monoclinic Ru2IrRhCo (C2/c); r²SCAN (remark: doubtful: it includes the strain energy of another functional's geometry); enthalpy of mixing ΔH_mix from the Immm end members Ru2Rh2Co and Ru2Ir2Co: -4.812 meV/atom